Calculated properties

According to r2SCAN meta-GGA, A15 Mo3Sn has a density of 10.22 g/cm³, an energy above competing phases of 55 meV/atom, a cohesive energy of 4.98 eV/atom and a states at Fermi level of 0.55 per eV per atom.
According to DFT (PBE), Be1 Cr1 (space group P4/mmm) has a density of 5.10 g/cm³, an energy above competing phases of 215 meV/atom, a cohesive energy of 3.88 eV/atom and a states at Fermi level of 0.57 per eV per atom.
At the r2SCAN meta-GGA level, Ac1 In1 Si1 (space group I4_1md) shows a density of 7.35 g/cm³, a cohesive energy of 4.11 eV/atom and a states at Fermi level of 0.287 per eV per atom.
In the lab, ZrN (Fm-3m) shows a density of 7.35 g/cm³ (cubic, theoretical density) and a cohesive energy of 7.25 eV per atom (NaCl type). According to r2SCAN meta-GGA, rock-salt ZrN (space group Fm-3m) has a density of 7.25 g/cm³, a cohesive energy of 7.18 eV/atom and a states at Fermi level of 0.325 per eV per atom.
According to DFT (PBE), Ce1 Rh1 (space group Cmcm) has a density of 9.19 g/cm³, an energy above competing phases of -90 meV/atom, a cohesive energy of 5.80 eV/atom and a states at Fermi level of 1.85 per eV per atom.
Experiment gives ZrTe3 (P21/m) a density of 6970 kg/m³. At the r2SCAN+rVV10 level, ZrTe3 (space group P21/m) shows a density of 6.67 g/cm³, an energy above competing phases of -16 meV/atom, a cohesive energy of 4.20 eV/atom and a states at Fermi level of 0.30 per eV per atom.
When SrTiO3 (Pm-3m) is measured, the density is 5.117 g/cm³ (single crystal). At the r2SCAN meta-GGA level, tetragonal SrTiO3 (space group I4/mcm) shows a density of 5.11 g/cm³, an energy above competing phases of -47 meV/atom and a cohesive energy of 6.45 eV/atom.
At the r2SCAN meta-GGA level, As2 Ba1 Ni2 (space group P4/mmm) shows a density of 6.76 g/cm³, an energy above competing phases of 80 meV/atom, a cohesive energy of 4.08 eV/atom and a states at Fermi level of 0.37 per eV per atom.
According to r2SCAN meta-GGA, Ce2 Na3 Th1 (space group P-3m1) has a density of 4.68 g/cm³, an energy above competing phases of 91 meV/atom, a cohesive energy of 2.76 eV/atom and a states at Fermi level of 1.14 per eV per atom.
At the r2SCAN+rVV10 level, TlTcO4Cl2 (space group I-4) shows a density of 3.94 g/cm³, an energy above competing phases of 149 meV/atom and a cohesive energy of 3.93 eV/atom.
Experiment gives IrAl (Pm-3m) a density of 13.709 g/cm³ (X-ray). According to r2SCAN meta-GGA, CsCl-type IrAl has a density of 13.58 g/cm³, a cohesive energy of 6.40 eV/atom and a states at Fermi level of 0.19 per eV per atom.
At the r2SCAN meta-GGA level, Hf4 Na1 P5 (space group R-3m) shows a density of 7.72 g/cm³, an energy above competing phases of 30 meV/atom, a cohesive energy of 5.57 eV/atom and a states at Fermi level of 0.22 per eV per atom.
According to DFT (PBE), Al2 Ba1 (space group P6/mmm) has a density of 3.37 g/cm³, a cohesive energy of 3.12 eV/atom and a states at Fermi level of 0.74 per eV per atom.
According to r2SCAN meta-GGA, Mo2 Si3 Y3 (space group P6_3/mcm) has a density of 5.87 g/cm³, an energy above competing phases of 151 meV/atom, a cohesive energy of 5.23 eV/atom and a states at Fermi level of 0.50 per eV per atom.
According to r2SCAN meta-GGA, O6 Sb1 Sc1 Sn1 (space group P312) has a density of 5.88 g/cm³, an energy above competing phases of 62 meV/atom and a cohesive energy of 5.25 eV/atom.
According to vdW-DF3-opt2, As4 Br1 K1 O6 (space group P6/mmm) has a density of 3.99 g/cm³ and an energy above competing phases of -30 meV/atom.
At the r2SCAN meta-GGA level, In1 O8 P2 Sc1 (space group I-4m2) shows a density of 4.50 g/cm³, an energy above competing phases of 17 meV/atom and a cohesive energy of 5.68 eV/atom.
Measurements on MgS (Fm-3m) find a density of 2.68 g/cm³ (cubic, 298 K) and a cohesive energy of 4 eV per atom (from formation heats). At the r2SCAN+rVV10 level, rock-salt MgS (space group Fm-3m) shows a density of 2.68 g/cm³, an energy above competing phases of -846 meV/atom and a cohesive energy of 4.15 eV/atom.
At the r2SCAN+rVV10 level, CsAgBr2 (space group Cmcm) shows a density of 5.03 g/cm³, an energy above competing phases of -6 meV/atom and a cohesive energy of 2.98 eV/atom.
Experimentally, ZrNI (Pmmn) has a density of 5.31 g/cm³ (FeOCl type, X-ray density, X-ray powder diffraction). At the r2SCAN+D4 level, alpha-zirconium nitride iodide (space group Pmmn) shows a density of 5.22 g/cm³ and an energy above competing phases of -131 meV/atom.
At the r2SCAN meta-GGA level, NpP (space group Fm-3m) shows a density of 9.32 g/cm³, an energy above competing phases of -393 meV/atom, a cohesive energy of 5.37 eV/atom and a states at Fermi level of 0.35 per eV per atom.
At the DFT (PBEsol) level, Mo2SbS2 (space group P21/m) shows a density of 6.79 g/cm³ and a states at Fermi level of 0.34 per eV per atom.
At the r2SCAN+rVV10 level, ordered Hg0.25Zn0.75S (space group I-42m) shows a density of 5.26 g/cm³, an energy above competing phases of 18 meV/atom and a cohesive energy of 3.03 eV/atom.
At the r2SCAN+rVV10 level, Ba1 H4 O4 Pb1 (space group P2) shows a density of 5.26 g/cm³ and a cohesive energy of 4.10 eV/atom.
At the r2SCAN meta-GGA level, Ge1 Ni4 P1 (space group Pmc2_1) shows a density of 8.17 g/cm³, an energy above competing phases of 49 meV/atom, a cohesive energy of 4.68 eV/atom and a states at Fermi level of 0.58 per eV per atom.
As measured, Y2WO6 (P21/m) has a density of 6630 kg/m³. At the r2SCAN meta-GGA level, yttrium oxytungstate (space group P-42_1m) shows a density of 6.52 g/cm³ and a cohesive energy of 6.98 eV/atom.
According to r2SCAN meta-GGA, Pt1 Re47 (space group P-62m) has a density of 21.05 g/cm³, an energy above competing phases of 8 meV/atom and a states at Fermi level of 0.74 per eV per atom.
At the r2SCAN+rVV10 level, O4 Si1 Sn2 (space group C2/c) shows a density of 4.87 g/cm³ and a cohesive energy of 5.37 eV/atom.
According to r2SCAN meta-GGA, Cu4 Sn4 Tb3 (space group Immm) has a density of 8.85 g/cm³, an energy above competing phases of -18 meV/atom and a states at Fermi level of 0.20 per eV per atom.
Experimentally, LiO (P63/mmc) has a density of 2.26 g/cm³. At the DFT (PBE) level, dilithium peroxide (space group Fm-3m) (treated as non-magnetic) shows a density of 2.27 g/cm³, a cohesive energy of 3.28 eV/atom and a states at Fermi level of 1.36 per eV per atom.
At the r2SCAN meta-GGA level, Ac1 Ga1 Ge2 Ni1 (space group I4mm) shows a density of 8.45 g/cm³, an energy above competing phases of 6 meV/atom, a cohesive energy of 4.38 eV/atom and a states at Fermi level of 0.39 per eV per atom.
At the r2SCAN meta-GGA level, delafossite AgLuO2 shows a density of 8.38 g/cm³, an energy above competing phases of -4 meV/atom and a cohesive energy of 5.69 eV/atom.